Q: What does r2SCAN give for tetragonal Hg4S2SeTe [I-42m] (keeping the Cd4S2SeTe lattice) (remark: without LO-TO splitting)?
A: The ω_max(Γ) is 256 cm-1.

Task: estimate the PBEsol result for monoclinic InGa2BAs4 [Pm].
Answer: lowest optical phonon frequency at Γ (imaginary shown as negative) 40.27 cm-1

Q: What does AM05 give for GaAl6As5Sb2 [R3m] (remark: doubtful: it includes the strain energy of another functional's geometry)?
A: The E_form is -0.27 eV per atom.

Task: estimate the r2SCAN result for tetragonal CoPdSi [P4/nmm].
Answer: mean density of states in a window of roughly ±0.4 eV centred on E_F 0.797 states/eV per atom

Q: What does r2SCAN give for tetragonal CaTi2Ir2 [I4/mmm] (at 7.5 GPa)?
A: The volume is 18.4 Å3/atom.

Q: What does r2SCAN give for YbRu2Si2 [I4/mmm] (remark: doubtful)?
A: The mean density of states in a window of roughly ±0.4 eV centred on E_F is 3.013 states/eV per atom.

Task: estimate the PET-OMAD-S (machine-learned potential) result for rhombohedral YIn3GaN5 [R3m].
Answer: modulus of rigidity (Hill average) 40.20 GPa, VRH Young's modulus 109.4 GPa, elastic stiffness constant C11 204.3 GPa, elastic stiffness constant C12 98.95 GPa, elastic stiffness constant C13 81.67 GPa and elastic stiffness constant C33 242.4 GPa

Task: estimate the PBEsol result for tetragonal VW2 [I4/mmm].
Answer: in-plane ρλ product 8.461 10⁻¹⁶ Ω m² and out-of-plane (c-axis) ρλ product 8.873 10⁻¹⁶ Ω m²

Task: estimate the HSE06 result for trigonal Pb4Ge3Sn [P3m1] (remark: without LO-TO splitting).
Answer: ω_max(Γ) 210 cm-1

Q: What does r2SCAN give for tetragonal MnCo2Pd [P4mm]?
A: The volume is 12.8 Å3/atom.

Q: What does PET-OMat-S (machine-learned potential) give for tetragonal MgZnSn2As4 [I-4]?
A: The compression modulus is 49 GPa.

Task: estimate the PBEsol+D3 result for orthorhombic I4Br3F [Imm2] (remark: doubtful: it relaxed to a cell whose proportions differ from the given one's by over 8%).
Answer: direction-averaged hole mass m_h (harmonic mean) 1.108 m_0, modulus of rigidity (Hill average) 10.73 GPa, VRH Young's modulus 27.85 GPa, highest Γ-point phonon frequency of the simulation cell 309.0 cm-1 and ν_H 0.298

Task: estimate the PET-OMat-S (machine-learned potential) result for rhombohedral NaBa2AgBr6 [R3].
Answer: E_form -1.81 eV per atom

Q: What does PBEsol+DMFT give for monoclinic YRhNi2 [C2/m]?
A: The long-time d-shell moment in the paramagnet (maximum over sites) is 0.253 μB, the highest instantaneous on-site magnetic moment of the d electrons is 1.159 μB and the ratio of the quasiparticle effective mass to the band mass is 1.829.

Task: estimate the PET-MAD-S 1.6 (machine-learned potential) result for tetragonal ZrTi3Au4 [P4mm] (remark: without LO-TO splitting).
Answer: ω_max(Γ) 264 cm-1

Task: estimate the HSE06 result for orthorhombic Nb4Pd [Fmmm].
Answer: mean density of states in a window of roughly ±0.2 eV centred on E_F 0.875 states/eV per atom

Q: What does PBEsol give for rhombohedral Ga3AlN3P [R3m] (biaxially strained by +1% in the (0001) plane)?
A: The volume is 13.3 Å3/atom.

Q: What does r2SCAN give for Pb4CdHgS4Se2 [P1]?
A: The volume is 27.3 Å3/atom.

Task: estimate the PET-OMat-S (machine-learned potential) result for tetragonal PtRhAl2 [I4/mmm].
Answer: modulus of rigidity (Hill average) 78.99 GPa, VRH Young's modulus 207.9 GPa, elastic stiffness constant C11 275.7 GPa, elastic stiffness constant C12 133.0 GPa, elastic stiffness constant C13 158.1 GPa and elastic stiffness constant C33 244.5 GPa

In the lab, PtCu3 (disordered fcc (A1), Fm-3m) shows a band gap of 0 eV (metallic, no gap).
Task: estimate the HSE06 result for orthorhombic PtCu3 [Cmmm].
Answer: calculated band gap 0.00 eV

Task: estimate the r²SCAN+D3(BJ)-ATM result for In3AlSbAs3 [R3m].
Answer: electron effective mass 0.03 m_0

Q: What does PBEsol give for orthorhombic MgZn2S2Te [Imm2] (ε = -2.4% along [100], all other strain components zero)?
A: The calculated lowest direct bandgap is 1.130 eV.

Task: estimate the r²SCAN+D3(BJ) result for layered perovskite NaLaTiO4.
Answer: lowest optical phonon frequency at Γ (imaginary shown as negative) 69.60 cm-1, mean high-frequency relative permittivity 4.220, zero-frequency electronic refractive index (directional average) 2.054 and birefringence Δn (n_e − n_o) -0.100

Task: estimate the HSE06 result for orthorhombic FeNiPd7 [Fmm2].
Answer: E_form -0.28 eV per atom

Q: What does PET-OMAD-S+D3(BJ) (machine-learned potential) give for monoclinic InCl2Br [C2/m]?
A: The highest Γ-point phonon frequency of the simulation cell is 281.4 cm-1.

Task: estimate the AM05 result for tetragonal RuTiAl [I4mm] (under +6.75% shear between [110] and [001]).
Answer: calculated band gap 0.00 eV

Task: estimate the HSE06 result for orthorhombic MnCoPtNi [Pmmm].
Answer: speed of sound (longitudinal, polycrystalline) 4.624 km/s, polycrystalline transverse sound velocity 2.474 km/s and elastic Debye temperature θ_D 344.1 K

Q: What does optB88-vdW give for hexagonal LuTaN2 [P63/mmc]?
A: The E_form is -1.96 eV per atom.

Q: What does PBEsol give for hexagonal HfZrAl [P63/mmc]?
A: The electron-phonon resistivity at 300 K is 48.3 μΩ-cm.

Task: estimate the r2SCAN result for tetragonal Pd3CuGa2 [P4/mmm].
Answer: volume 14.0 Å3/atom

Task: estimate the PET-OMAD-S (machine-learned potential) result for YLu3Zr2P6 [Amm2] (+1.5% biaxial strain in the (010) plane).
Answer: volume 20.1 Å3/atom

Q: What does HSE06 give for rhombohedral CdPbF6 [R-3] (biaxially strained by -1.5% in the (0001) plane) (remark: doubtful: it relaxed to a cell whose proportions differ from the given one's by over 8%; without LO-TO splitting)?
A: The ω_max(Γ) is 570 cm-1.